Computed values

Mg21Ti6O26 in #225 was studied in a fit to the RPA's screening (on r²SCAN's bands), where its range-separation parameter equals 1.43 Å⁻¹. Within a fit to the RPA's screening (on r²SCAN's bands), WTeS in #58 is found to have a range-separation parameter of 1.33 Å⁻¹. Within a fit to the RPA's screening (on r²SCAN's bands), SrAgCuSiTe4 in #82 is found to have a range-separation parameter of 1.18 Å⁻¹. CsBa2Sr2Ca2H5S4 in #139 was studied in a fit to the RPA's screening (on r²SCAN's bands), where its range-separation parameter equals 1.22 Å⁻¹. Within a fit to the RPA's screening (on r²SCAN's bands), Zn2AlSbSe2 in Imm2 is found to have a range-separation parameter of 1.18 Å⁻¹. Li2PbGeS3 in #160 was studied in a fit to the RPA's screening (on r²SCAN's bands), where its range-separation parameter equals 1.20 Å⁻¹. Y2CF2 in #164 was studied in a fit to the RPA's screening (on r²SCAN's bands), where its range-separation parameter equals 1.36 Å⁻¹. AlNb3O6 in P6322 was studied in a fit to the RPA's screening (on r²SCAN's bands), where its range-separation parameter equals 1.42 Å⁻¹. phosphorus oxynitride in #24 was studied in a fit to the RPA's screening (on r²SCAN's bands), where its range-separation parameter equals 1.39 Å⁻¹. Y2Te2O7 in P2/c was studied in a fit to the RPA's screening (on r²SCAN's bands), where its range-separation parameter equals 1.36 Å⁻¹. K5LaBi4Te10 in #12 was studied in a fit to the RPA's screening (on r²SCAN's bands), where its range-separation parameter equals 1.11 Å⁻¹. Zn5O4F2 in Pmn21 was studied in a fit to the RPA's screening (on r²SCAN's bands), where its range-separation parameter equals 1.39 Å⁻¹.